DFT results

* amorphous HfO2 with 6.7 OH per nm², reaction O-H* + MoCl5 → O-MoCl4* + HCl at a full inhibitor layer of bis(dimethylamino)dimethylsilane (bound by SiMe2(NMe2)2 + H* → SiC4H12N* + C2H7N; 1.7 per nm²), less one molecule per cell,, 1.19 nm² cell, gas at 10 Pa: transition-state theory on r2SCAN+rVV10 (remark: not checked against measurements; an unconfirmed saddle; one patch of a glass that a learned potential made; with estimated vibrations) log10 of the back-reaction rate constant in s⁻¹ at 400 °C 10.6, log10 of the reactive sticking coefficient at 400 °C 0.0